Relaxed structures from a DFT study of the reaction O-H* + O-SiH(NMe2)2* → (O)2SiH(NMe2)* + HNMe2 (later ligand exchange; following O-H* + SiH(NMe2)3 → O-SiH(NMe2)2* + HNMe2; the grafted Si is bonded to one O of the surface) on hydroxylated monoclinic HfO2(-111), with 2.3 terminal OH and 2.3 bridging OH per nm²

They can include metastable forms, forms that only their symmetry keeps from distorting, and reference structures, such as a clean host or a free molecule. Many lattices were held, and may come from another functional. Learned potentials proposed many of the starting structures, and made any amorphous part.

A slab (4 C, 24 H, 36 Hf, 2 N, 78 O and 1 Si atoms), relaxed in r2SCAN+rVV10 with the first 45 atoms held:
145
Lattice="11.8704 0 0 -4.9449 11.0328 0 0 0 27.5" pbc="T T F"
H 5.751 0.775 6.004
H 0.148 4.439 6
H 6.411 8.122 6.001
O 6.536 0.742 6.556
O 0.933 4.409 6.553
O 7.196 8.091 6.554
H 7.313 2.317 6.789
H 1.708 5.995 6.787
H -3.897 9.674 6.787
O 7.827 3.063 7.194
O 2.221 6.74 7.193
O -3.384 10.418 7.194
O 10.59 0.437 7.717
O 4.985 4.115 7.717
O -0.62 7.793 7.717
O 4.18 0.523 7.891
O -1.425 4.201 7.891
O 4.84 7.878 7.891
O 1.743 1.992 8.309
Hf 9.5 2.307 8.263
O 8.008 5.67 8.308
Hf 3.895 5.984 8.263
O 2.403 9.348 8.307
Hf -1.71 9.662 8.263
Hf 6.26 0.164 8.485
O 8.253 0.694 8.528
Hf 3.756 2.563 8.468
Hf 0.655 3.841 8.484
O 2.648 4.372 8.528
Hf -1.849 6.241 8.467
Hf 6.92 7.519 8.484
O -2.957 8.05 8.527
Hf 4.416 9.918 8.467
Hf 0.508 0.409 8.787
Hf 6.774 4.087 8.787
Hf 1.168 7.764 8.787
O 5.817 2.115 9.188
O 0.213 5.793 9.187
O 6.478 9.47 9.187
O -0.555 2.245 9.378
O 5.71 5.923 9.378
O 0.105 9.6 9.378
O 8.502 3.201 9.728
O 2.897 6.879 9.728
O -2.708 10.556 9.728
O 3.701 2.767 10.433
O -1.907 6.444 10.433
O 4.363 10.122 10.436
O 6.612 0.151 10.789
O 1.006 3.83 10.778
O 7.274 7.508 10.788
O 0.207 0.296 10.939
O 6.47 3.973 10.935
O 0.864 7.658 10.944
Hf 5.494 1.977 11.29
Hf -0.112 5.655 11.288
Hf 6.15 9.335 11.29
Hf -0.271 2.279 11.538
Hf 5.996 5.955 11.542
O 4.22 0.416 11.601
O -1.382 4.087 11.61
O 4.888 7.768 11.614
Hf 0.386 9.642 11.585
O 9.623 1.677 11.676
O 4.021 5.364 11.674
Hf 2.903 7.178 11.749
O -1.59 9.039 11.694
Hf 8.51 3.487 11.751
Hf -2.689 10.858 11.75
Hf 8.356 0.115 11.988
Hf 2.756 3.801 11.974
Hf -2.848 7.463 11.985
O 1.765 1.805 12.34
O 8.029 5.463 12.345
O 2.433 9.156 12.348
O 7.231 1.947 12.513
O 1.631 5.633 12.495
O -3.97 9.31 12.512
O 4.553 3.007 12.835
O -1.069 6.661 12.835
O 5.212 10.349 12.847
O -0.286 2.531 13.57
O 5.986 6.214 13.577
O 0.393 9.935 13.605
O 8.797 3.517 13.917
O 3.198 7.204 13.91
O -2.407 10.925 13.939
O 2.426 3.676 14.06
O -3.215 7.305 14.078
O 3.097 11.021 14.083
Hf 1.467 1.704 14.488
Hf 7.739 5.351 14.496
Hf 2.106 9.049 14.494
O -0.005 5.052 14.731
Hf -3.607 9.297 14.728
O 5.584 1.401 14.804
Hf 7.579 1.922 14.807
Hf 4.497 3.229 14.794
Hf 1.983 5.61 14.79
Hf -1.112 6.867 14.796
O 6.273 8.752 14.795
Hf 5.153 10.567 14.808
O 0.243 0.1 14.994
Hf -1.266 3.463 15.036
O 6.509 3.775 15.007
Hf 4.995 7.154 15.027
O 0.902 7.438 14.997
O -1.523 8.884 15.173
Hf -0.641 10.85 15.176
O 9.661 1.568 15.416
O 4.056 5.263 15.411
O 3.254 1.73 15.545
O -2.348 5.32 15.57
O 3.926 9.016 15.558
O 0.416 2.715 16.097
O 6.68 6.383 16.109
O 1.135 10.06 16.084
H 0.935 3.477 16.481
H 7.212 7.088 16.525
H 1.653 10.808 16.49
O 1.703 4.999 16.721
O -3.627 8.845 16.734
O 7.329 1.328 16.751
H 8.154 1.286 17.245
H 2.512 4.957 17.239
H 1.52 0.414 17.292
H -1.229 7.826 17.432
N -1.523 10.484 17.497
Si -2.299 8.841 17.653
C 2.402 0.445 17.934
H 2.822 1.451 17.886
H 5.084 0.5 18.315
H 0.311 9.772 18.302
C -0.395 10.587 18.46
H 2.092 0.237 18.966
H 7.163 9.304 19.001
N -2.777 8.538 19.266
H -0.774 10.553 19.489
H -0.966 7.614 19.779
C 7.788 8.884 19.792
C -1.903 7.928 20.245
H 7.279 7.995 20.192
H -4.014 9.619 20.608
H -2.372 7.039 20.689
H -1.658 8.618 21.068

A slab (4 C, 24 H, 36 Hf, 2 N, 78 O and 1 Si atoms), relaxed in r2SCAN+rVV10 with the first 45 atoms held:
145
Lattice="11.8704 0 0 -4.9449 11.0328 0 0 0 27.5" pbc="T T F"
H 5.751 0.775 6.004
H 0.148 4.439 6
H 6.411 8.122 6.001
O 6.536 0.742 6.556
O 0.933 4.409 6.553
O 7.196 8.091 6.554
H 7.313 2.317 6.789
H 1.708 5.995 6.787
H -3.897 9.674 6.787
O 7.827 3.063 7.194
O 2.221 6.74 7.193
O -3.384 10.418 7.194
O 10.59 0.437 7.717
O 4.985 4.115 7.717
O -0.62 7.793 7.717
O 4.18 0.523 7.891
O -1.425 4.201 7.891
O 4.84 7.878 7.891
O 1.743 1.992 8.309
Hf 9.5 2.307 8.263
O 8.008 5.67 8.308
Hf 3.895 5.984 8.263
O 2.403 9.348 8.307
Hf -1.71 9.662 8.263
Hf 6.26 0.164 8.485
O 8.253 0.694 8.528
Hf 3.756 2.563 8.468
Hf 0.655 3.841 8.484
O 2.648 4.372 8.528
Hf -1.849 6.241 8.467
Hf 6.92 7.519 8.484
O -2.957 8.05 8.527
Hf 4.416 9.918 8.467
Hf 0.508 0.409 8.787
Hf 6.774 4.087 8.787
Hf 1.168 7.764 8.787
O 5.817 2.115 9.188
O 0.213 5.793 9.187
O 6.478 9.47 9.187
O -0.555 2.245 9.378
O 5.71 5.923 9.378
O 0.105 9.6 9.378
O 8.502 3.201 9.728
O 2.897 6.879 9.728
O -2.708 10.556 9.728
O 3.699 2.774 10.432
O -1.905 6.454 10.442
O 4.367 10.121 10.436
O 6.613 0.148 10.777
O 1.001 3.838 10.786
O 7.283 7.512 10.798
O 0.209 0.293 10.942
O 6.469 3.977 10.936
O 0.866 7.654 10.943
Hf 5.489 1.981 11.29
Hf -0.132 5.671 11.322
Hf 6.158 9.33 11.294
Hf -0.267 2.284 11.536
Hf 5.999 5.963 11.535
Hf 0.393 9.636 11.541
O 4.219 0.418 11.6
O -1.387 4.086 11.611
O 4.883 7.771 11.606
O 9.627 1.675 11.675
Hf 8.509 3.486 11.747
O 4.017 5.366 11.675
O -1.584 9.043 11.697
Hf -2.697 10.858 11.748
Hf 2.904 7.172 11.75
Hf 8.361 0.112 11.981
Hf 2.748 3.802 11.979
Hf -2.82 7.456 12.022
O 1.764 1.81 12.338
O 2.435 9.152 12.346
O 8.027 5.467 12.35
O 7.231 1.94 12.494
O 1.627 5.63 12.52
O -3.967 9.302 12.534
O 4.543 3.014 12.836
O -1.072 6.653 12.891
O 5.215 10.349 12.852
O -0.275 2.548 13.569
O 5.98 6.235 13.566
O 0.417 9.95 13.557
O 8.788 3.494 13.892
O 3.195 7.214 13.915
O -2.424 10.932 13.904
O 2.42 3.667 14.079
O -3.197 7.319 14.124
O 3.096 11.019 14.08
Hf 1.464 1.703 14.503
Hf 7.722 5.345 14.481
Hf 2.121 9.048 14.495
O 5.594 1.421 14.722
Hf -3.615 9.302 14.748
Hf 7.587 1.932 14.782
Hf 4.487 3.229 14.799
O -0.017 5.084 14.828
Hf 1.97 5.619 14.793
O 6.263 8.759 14.801
Hf 5.151 10.571 14.814
O 0.246 0.097 15.016
Hf -1.273 3.462 15.03
O 6.498 3.778 15
Hf -1.145 6.891 14.957
Hf 4.995 7.152 15.028
O 0.903 7.464 15.002
Hf -0.601 10.865 15.014
O -1.523 8.98 15.243
O 9.661 1.57 15.412
O 4.056 5.263 15.398
O 9.481 5.258 15.529
O 3.264 1.685 15.566
O 3.914 9.024 15.569
O 0.409 2.712 16.098
O 6.673 6.381 16.101
O 1.076 10.104 16.078
H 0.934 3.462 16.489
H 7.215 7.126 16.45
H 1.594 10.859 16.479
O 7.3 1.346 16.719
O 1.751 4.981 16.732
O -3.674 8.628 16.709
H 8.103 1.301 17.247
H 2.586 4.902 17.205
N -1.313 7.232 17.407
H 0.44 8.442 17.442
Si -2.416 8.647 17.723
H -1.556 9.862 17.697
H 0.7 6.72 17.808
H -1.146 5.194 17.945
H 9.055 5.792 17.871
C 0.032 7.573 17.955
C -1.795 6.05 18.161
H 7.084 7.588 18.801
H -0.033 7.784 19.032
H -1.762 6.242 19.241
N -3.023 8.597 19.321
C 7.64 7.889 19.691
H -1.406 9.661 20.128
H 7.856 6.985 20.282
H 6.986 8.532 20.297
C -2.26 9.063 20.457
H -1.877 8.234 21.074
H -2.882 9.695 21.107

A slab (4 C, 24 H, 36 Hf, 2 N, 78 O and 1 Si atoms), relaxed in r2SCAN+rVV10 with the first 45 atoms held:
145
Lattice="11.8704 0 0 -4.9449 11.0328 0 0 0 27.5" pbc="T T F"
H 5.751 0.775 6.004
H 0.148 4.439 6
H 6.411 8.122 6.001
O 6.536 0.742 6.556
O 0.933 4.409 6.553
O 7.196 8.091 6.554
H 7.313 2.317 6.789
H 1.708 5.995 6.787
H -3.897 9.674 6.787
O 7.827 3.063 7.194
O 2.221 6.74 7.193
O -3.384 10.418 7.194
O 10.59 0.437 7.717
O 4.985 4.115 7.717
O -0.62 7.793 7.717
O 4.18 0.523 7.891
O -1.425 4.201 7.891
O 4.84 7.878 7.891
O 1.743 1.992 8.309
Hf 9.5 2.307 8.263
O 8.008 5.67 8.308
Hf 3.895 5.984 8.263
O 2.403 9.348 8.307
Hf -1.71 9.662 8.263
Hf 6.26 0.164 8.485
O 8.253 0.694 8.528
Hf 3.756 2.563 8.468
Hf 0.655 3.841 8.484
O 2.648 4.372 8.528
Hf -1.849 6.241 8.467
Hf 6.92 7.519 8.484
O -2.957 8.05 8.527
Hf 4.416 9.918 8.467
Hf 0.508 0.409 8.787
Hf 6.774 4.087 8.787
Hf 1.168 7.764 8.787
O 5.817 2.115 9.188
O 0.213 5.793 9.187
O 6.478 9.47 9.187
O -0.555 2.245 9.378
O 5.71 5.923 9.378
O 0.105 9.6 9.378
O 8.502 3.201 9.728
O 2.897 6.879 9.728
O -2.708 10.556 9.728
O 3.7 2.771 10.435
O -1.905 6.44 10.433
O 4.363 10.125 10.434
O 6.609 0.153 10.789
O 1.009 3.826 10.782
O 7.275 7.507 10.787
O 0.21 0.298 10.939
O 6.469 3.975 10.936
O 0.865 7.658 10.945
Hf 5.491 1.98 11.291
Hf -0.108 5.654 11.291
Hf 6.149 9.334 11.287
Hf -0.268 2.278 11.538
Hf 5.996 5.958 11.541
O 4.222 0.415 11.607
O -1.379 4.085 11.609
O 4.884 7.77 11.603
Hf 0.386 9.641 11.587
O 9.626 1.679 11.675
Hf 8.511 3.489 11.749
O 4.021 5.365 11.68
O -1.59 9.035 11.693
Hf -2.687 10.854 11.749
Hf 2.902 7.177 11.75
Hf 8.357 0.119 11.981
Hf 2.755 3.803 11.985
Hf -2.842 7.457 11.983
O 1.772 1.799 12.347
O 8.031 5.464 12.345
O 2.43 9.161 12.343
O 7.231 1.95 12.508
O 1.632 5.631 12.5
O -3.972 9.309 12.504
O 4.546 3.004 12.841
O -1.062 6.651 12.839
O 5.211 10.351 12.843
O -0.276 2.531 13.573
O 6.001 6.245 13.571
O 0.367 9.903 13.613
O 8.806 3.513 13.908
O 3.204 7.213 13.911
O -2.396 10.905 13.945
O 2.413 3.671 14.081
O -3.183 7.318 14.074
O 3.098 11.028 14.076
Hf 1.48 1.692 14.486
Hf 7.738 5.358 14.493
Hf 2.11 9.048 14.484
Hf -3.642 9.302 14.715
O 5.595 1.409 14.799
Hf 7.586 1.93 14.803
Hf 4.496 3.235 14.801
O 0 5.052 14.769
Hf 2.008 5.619 14.809
Hf -1.1 6.844 14.815
O 6.262 8.761 14.781
Hf 5.141 10.572 14.806
O 0.236 0.104 14.991
Hf -1.268 3.456 15.029
O 6.517 3.78 14.99
Hf 4.997 7.152 15.036
O 0.902 7.44 14.971
Hf -0.617 10.879 15.186
O 4.078 5.247 15.346
O -1.546 8.895 15.307
O 9.667 1.573 15.418
O 3.257 1.724 15.555
O -2.35 5.302 15.56
O 3.928 9.02 15.556
O 0.43 2.706 16.109
O 6.693 6.392 16.097
O 1.172 10.075 16.059
H 0.978 3.418 16.505
H 7.235 7.093 16.518
H 1.686 10.814 16.484
O 7.337 1.34 16.745
O -3.587 8.749 16.679
O 1.823 5.227 16.782
H -1.039 7.505 17.047
H 1.642 0.245 17.24
H 8.151 1.31 17.257
H 1.04 5.531 17.252
Si -2.055 8.65 17.256
N -1.369 10.365 17.415
C 2.494 0.221 17.921
H 2.879 1.238 18.026
H 0.452 9.638 18.242
H 5.153 0.351 18.412
C -0.292 10.409 18.437
N -2.336 8.117 18.891
H -2.802 10.901 18.898
H 7.582 8.868 18.998
H -0.477 7.162 19.076
H -0.721 10.255 19.433
C -3.55 8.38 19.636
C -1.355 7.411 19.68
H 7.881 7.442 20.008
H -1.768 6.472 20.08
H -1.002 8.003 20.54
H -3.368 9.02 20.515

A slab (4 C, 24 H, 36 Hf, 2 N, 78 O and 1 Si atoms), relaxed in r2SCAN+rVV10 with the first 45 atoms held:
145
Lattice="11.8704 0 0 -4.9449 11.0328 0 0 0 27.5" pbc="T T F"
H 5.751 0.775 6.004
H 0.148 4.439 6
H 6.411 8.122 6.001
O 6.536 0.742 6.556
O 0.933 4.409 6.553
O 7.196 8.091 6.554
H 7.313 2.317 6.789
H 1.708 5.995 6.787
H -3.897 9.674 6.787
O 7.827 3.063 7.194
O 2.221 6.74 7.193
O -3.384 10.418 7.194
O 10.59 0.437 7.717
O 4.985 4.115 7.717
O -0.62 7.793 7.717
O 4.18 0.523 7.891
O -1.425 4.201 7.891
O 4.84 7.878 7.891
O 1.743 1.992 8.309
Hf 9.5 2.307 8.263
O 8.008 5.67 8.308
Hf 3.895 5.984 8.263
O 2.403 9.348 8.307
Hf -1.71 9.662 8.263
Hf 6.26 0.164 8.485
O 8.253 0.694 8.528
Hf 3.756 2.563 8.468
Hf 0.655 3.841 8.484
O 2.648 4.372 8.528
Hf -1.849 6.241 8.467
Hf 6.92 7.519 8.484
O -2.957 8.05 8.527
Hf 4.416 9.918 8.467
Hf 0.508 0.409 8.787
Hf 6.774 4.087 8.787
Hf 1.168 7.764 8.787
O 5.817 2.116 9.188
O 0.213 5.793 9.187
O 6.478 9.47 9.187
O -0.556 2.245 9.378
O 5.71 5.923 9.378
O 0.104 9.6 9.378
O 8.502 3.201 9.728
O 2.897 6.879 9.728
O -2.708 10.556 9.728
O 3.7 2.766 10.433
O -1.907 6.445 10.433
O 4.363 10.122 10.436
O 6.611 0.151 10.789
O 1.005 3.829 10.778
O 7.274 7.508 10.788
O 0.207 0.296 10.939
O 6.471 3.973 10.936
O 0.864 7.658 10.944
Hf 5.494 1.977 11.29
Hf -0.112 5.655 11.288
Hf 6.15 9.335 11.29
Hf -0.271 2.278 11.537
Hf 5.996 5.955 11.542
O 4.22 0.415 11.603
O -1.383 4.087 11.608
O 4.888 7.768 11.615
Hf 0.386 9.642 11.586
O 9.623 1.677 11.677
O 4.021 5.365 11.674
Hf 2.903 7.178 11.749
O -1.59 9.038 11.694
Hf 8.51 3.487 11.751
Hf -2.689 10.857 11.75
Hf 8.355 0.114 11.988
Hf 2.756 3.801 11.973
Hf -2.849 7.464 11.985
O 1.766 1.804 12.34
O 8.029 5.463 12.346
O 2.432 9.156 12.349
O 7.231 1.947 12.513
O 1.63 5.633 12.494
O -3.97 9.31 12.512
O 4.554 3.007 12.834
O -1.069 6.663 12.835
O 5.211 10.349 12.847
O -0.286 2.533 13.569
O 5.987 6.214 13.578
O 0.391 9.931 13.608
O 8.797 3.517 13.917
O 3.198 7.204 13.911
O -2.405 10.92 13.941
O 2.426 3.677 14.058
O -3.214 7.308 14.08
O 3.097 11.02 14.084
Hf 1.467 1.703 14.486
Hf 7.74 5.352 14.496
Hf 2.106 9.049 14.495
O -0.004 5.052 14.732
Hf -3.606 9.297 14.733
O 5.585 1.4 14.806
Hf 7.579 1.922 14.809
Hf 4.498 3.23 14.792
Hf 1.983 5.61 14.789
Hf -1.111 6.867 14.795
O 6.274 8.752 14.794
Hf 5.154 10.567 14.808
O 0.242 0.101 14.987
Hf -1.265 3.462 15.035
O 6.51 3.775 15.007
Hf 4.995 7.154 15.026
O 0.903 7.437 14.999
O -1.522 8.881 15.191
Hf -0.642 10.85 15.179
O 9.662 1.568 15.416
O 4.056 5.262 15.41
O 3.255 1.732 15.539
O -2.347 5.321 15.57
O 3.926 9.016 15.559
O 0.416 2.713 16.095
O 6.68 6.383 16.11
O 1.135 10.058 16.087
H 0.936 3.476 16.479
H 7.209 7.087 16.53
H 1.653 10.805 16.493
O 1.705 4.992 16.719
O -3.64 8.878 16.744
O 7.332 1.33 16.753
H 8.158 1.288 17.245
H 2.515 4.947 17.237
H 1.52 0.469 17.302
H -1.267 7.865 17.508
N -1.533 10.519 17.504
Si -2.331 8.891 17.689
C 2.409 0.5 17.936
H 2.838 1.499 17.87
H 5.094 0.518 18.304
H 0.295 9.788 18.307
C -0.398 10.615 18.46
H 2.105 0.308 18.973
H 7.104 9.413 18.968
N -2.847 8.644 19.3
H -0.771 10.598 19.492
C 7.713 9.025 19.786
H -1.049 7.739 19.894
H 7.191 8.158 20.217
C -1.998 8.072 20.323
H -4.095 9.794 20.571
H -2.48 7.201 20.789
H -1.774 8.794 21.123

A slab (4 C, 24 H, 36 Hf, 2 N, 78 O and 1 Si atoms), relaxed in r2SCAN+rVV10 with the first 45 atoms held:
145
Lattice="11.8704 0 0 -4.9449 11.0328 0 0 0 27.5" pbc="T T F"
H 5.751 0.775 6.004
H 0.148 4.439 6
H 6.411 8.122 6.001
O 6.536 0.742 6.556
O 0.933 4.409 6.553
O 7.196 8.091 6.554
H 7.313 2.317 6.789
H 1.708 5.995 6.787
H -3.897 9.674 6.787
O 7.827 3.063 7.194
O 2.221 6.74 7.193
O -3.384 10.418 7.194
O 10.59 0.437 7.717
O 4.985 4.115 7.717
O -0.62 7.793 7.717
O 4.18 0.523 7.891
O -1.425 4.201 7.891
O 4.84 7.878 7.891
O 1.743 1.992 8.309
Hf 9.5 2.307 8.263
O 8.008 5.67 8.308
Hf 3.895 5.984 8.263
O 2.403 9.348 8.307
Hf -1.71 9.662 8.263
Hf 6.26 0.164 8.485
O 8.253 0.694 8.528
Hf 3.756 2.563 8.468
Hf 0.655 3.841 8.484
O 2.648 4.372 8.528
Hf -1.849 6.241 8.467
Hf 6.92 7.519 8.484
O -2.957 8.05 8.527
Hf 4.416 9.918 8.467
Hf 0.508 0.409 8.787
Hf 6.774 4.087 8.787
Hf 1.168 7.764 8.787
O 5.817 2.116 9.188
O 0.213 5.793 9.187
O 6.478 9.47 9.187
O -0.556 2.245 9.378
O 5.71 5.923 9.378
O 0.104 9.6 9.378
O 8.502 3.201 9.728
O 2.897 6.879 9.728
O -2.708 10.556 9.728
O 3.715 2.79 10.44
O -1.893 6.478 10.431
O 4.359 10.131 10.434
O 6.628 0.166 10.793
O 1.013 3.831 10.793
O 7.278 7.521 10.777
O 0.202 0.306 10.945
O 6.467 3.968 10.95
O 0.866 7.657 10.939
Hf 5.495 1.981 11.294
Hf -0.112 5.66 11.293
Hf 6.157 9.333 11.278
O 4.216 0.417 11.541
O -1.391 4.095 11.544
Hf 5.999 5.968 11.535
Hf 0.394 9.647 11.537
Hf -0.285 2.295 11.585
O 4.879 7.76 11.576
O 9.612 1.675 11.693
Hf 8.517 3.508 11.736
O 4.032 5.34 11.72
O -1.568 9.057 11.725
Hf -2.703 10.875 11.75
Hf 2.908 7.156 11.757
Hf 8.359 0.106 12.007
Hf 2.745 3.784 11.999
Hf -2.839 7.488 11.985
O 8.032 5.505 12.308
O 2.426 9.131 12.348
O 1.749 1.816 12.353
O 1.623 5.626 12.516
O -3.97 9.321 12.5
O 7.238 1.95 12.567
O -1.065 6.656 12.849
O 5.183 10.295 12.835
O 4.519 2.887 12.886
O 0.476 10.092 13.548
O -0.289 2.614 13.609
O 6.01 6.292 13.562
O 8.868 3.584 13.824
O 3.208 7.195 13.926
O -2.386 10.942 13.9
O 2.428 3.68 14.095
O -3.171 7.371 14.087
O 3.056 10.988 14.117
Hf 7.76 5.39 14.444
Hf 1.431 1.731 14.503
Hf 2.162 9.044 14.485
Hf 7.692 2.02 14.741
Hf 4.513 3.233 14.832
O 6.501 3.809 14.773
Hf 1.957 5.6 14.823
Hf -1.112 6.897 14.824
O 6.311 8.725 14.834
Hf -3.578 9.343 14.767
Hf 5.169 10.511 14.788
O 0.249 0.102 14.934
O -0.037 5.074 14.852
O 0.909 7.465 14.996
Hf -0.574 10.883 15.027
Hf 5.025 7.134 15.056
O 9.716 1.439 15.166
O 5.75 1.452 15.163
Hf -1.377 3.467 15.182
O -1.467 8.987 15.254
O 4.068 5.234 15.421
O 3.275 1.683 15.54
O -2.375 5.393 15.542
O 3.927 8.97 15.581
O 0.388 2.698 16.14
O 6.67 6.264 16.099
O 1.007 9.935 16.138
O 8.596 3.05 16.436
H 0.901 3.443 16.541
H 0.685 9.172 16.635
H 8.155 3.81 16.834
O 1.739 5.053 16.774
H 7.206 6.63 16.849
O -3.614 9.1 16.771
H -1.68 7.254 17.121
H 2.573 4.986 17.25
Si -2.675 8.218 17.721
H -2.554 11.029 17.967
H 4.154 0.043 18.252
H -2.38 5.45 18.368
N 8.131 7.044 18.444
C -1.755 10.691 18.631
H 6.616 8.465 18.739
N -1.75 9.246 18.721
H 7.854 5.01 18.896
C 8.634 5.782 18.96
H 6.151 6.792 19.118
C 6.966 7.527 19.177
H 0.293 9.069 19.25
H -0.689 7.617 19.515
H 3.029 0.122 19.615
C -0.701 8.711 19.563
H 8.939 5.849 20.016
H 7.185 7.698 20.241
H -0.837 8.999 20.615

A slab (4 C, 24 H, 36 Hf, 2 N, 78 O and 1 Si atoms), relaxed in r2SCAN+rVV10 with the first 45 atoms held:
145
Lattice="11.8704 0 0 -4.9449 11.0328 0 0 0 27.5" pbc="T T F"
H 5.751 0.775 6.004
H 0.148 4.439 6
H 6.411 8.122 6.001
O 6.536 0.742 6.556
O 0.933 4.409 6.553
O 7.196 8.091 6.554
H 7.313 2.317 6.789
H 1.708 5.995 6.787
H -3.897 9.674 6.787
O 7.827 3.063 7.194
O 2.221 6.74 7.193
O -3.384 10.418 7.194
O 10.59 0.437 7.717
O 4.985 4.115 7.717
O -0.62 7.793 7.717
O 4.18 0.523 7.891
O -1.425 4.201 7.891
O 4.84 7.878 7.891
O 1.743 1.992 8.309
Hf 9.5 2.307 8.263
O 8.008 5.67 8.308
Hf 3.895 5.984 8.263
O 2.403 9.348 8.307
Hf -1.71 9.662 8.263
Hf 6.26 0.164 8.485
O 8.253 0.694 8.528
Hf 3.756 2.563 8.468
Hf 0.655 3.841 8.484
O 2.648 4.372 8.528
Hf -1.849 6.241 8.467
Hf 6.92 7.519 8.484
O -2.957 8.05 8.527
Hf 4.416 9.918 8.467
Hf 0.508 0.409 8.787
Hf 6.774 4.087 8.787
Hf 1.168 7.764 8.787
O 5.817 2.116 9.188
O 0.213 5.793 9.187
O 6.478 9.47 9.187
O -0.556 2.245 9.378
O 5.71 5.923 9.378
O 0.104 9.6 9.378
O 8.502 3.201 9.728
O 2.897 6.879 9.728
O -2.708 10.556 9.728
O 3.717 2.793 10.438
O -1.894 6.483 10.43
O 4.36 10.139 10.434
O 6.627 0.163 10.798
O 1.016 3.829 10.792
O 7.283 7.523 10.778
O 0.202 0.307 10.949
O 0.865 7.66 10.94
O 6.47 3.974 10.95
Hf 5.498 1.983 11.291
Hf -0.113 5.661 11.292
Hf 6.158 9.331 11.271
O 4.22 0.417 11.539
O -1.393 4.091 11.526
Hf 6 5.976 11.532
O 4.873 7.76 11.542
Hf 0.39 9.647 11.55
Hf -0.282 2.296 11.585
O 9.618 1.667 11.713
Hf 8.52 3.509 11.734
O 4.039 5.346 11.732
O -1.569 9.055 11.731
Hf -2.698 10.875 11.749
Hf 2.907 7.164 11.761
Hf 8.357 0.101 12.006
Hf 2.749 3.792 11.989
Hf -2.833 7.487 11.999
O 8.033 5.508 12.312
O 1.761 1.816 12.355
O 2.405 9.138 12.362
O 1.627 5.629 12.512
O -3.974 9.326 12.492
O 7.237 1.952 12.56
O -1.07 6.634 12.845
O 5.154 10.232 12.847
O 4.524 2.894 12.877
O -0.274 2.655 13.598
O 6.036 6.375 13.555
O 0.427 10.072 13.585
O 8.877 3.575 13.817
O 3.236 7.196 13.92
O -2.333 10.925 13.907
O 2.451 3.696 14.087
O -3.148 7.405 14.111
O 3.049 11.003 14.117
Hf 7.771 5.407 14.438
Hf 1.445 1.747 14.492
Hf 2.152 9.04 14.503
O 0.208 0.149 14.746
Hf 7.698 2.034 14.731
O 6.504 3.833 14.744
Hf 4.519 3.258 14.817
Hf 1.987 5.605 14.824
Hf -1.073 6.835 14.845
Hf -3.609 9.413 14.751
Hf 5.146 10.525 14.789
O -0.003 5.052 14.87
O 0.93 7.448 14.959
O 6.341 8.773 15.02
O 5.742 1.477 15.141
Hf 5.042 7.143 15.078
Hf -0.551 10.932 15.077
O 9.716 1.444 15.177
Hf -1.369 3.456 15.179
O 4.103 5.258 15.429
O -1.465 8.909 15.401
O 3.286 1.713 15.532
O -2.36 5.361 15.518
O 3.921 8.967 15.576
O 0.4 2.675 16.131
O 6.726 6.282 16.097
O 1.055 9.979 16.119
O 8.572 3.05 16.43
H 0.917 3.413 16.541
H 7.375 6.797 16.665
O -3.248 9.744 16.694
H 8.135 3.811 16.831
O 1.776 5.028 16.765
H 0.68 9.416 16.82
H -1.226 7.284 16.951
Si -2.11 8.597 17.132
H 2.601 4.978 17.258
H 3.17 0.292 17.814
N -3.331 7.503 17.886
H -2.076 5.817 18.045
H 7.034 8.964 18.073
N -0.969 9.408 18.165
H 4.806 0.28 18.531
C -1.118 10.812 18.522
H 8.14 5.578 18.641
C 8.971 6.294 18.579
C 7.424 8.111 18.624
H 6.626 7.369 18.766
H -0.077 7.629 18.846
C -0.185 8.674 19.147
H 0.821 9.105 19.247
H -1.564 10.94 19.521
H -2.575 6.503 19.61
H 7.732 8.452 19.624
H -0.651 8.701 20.145
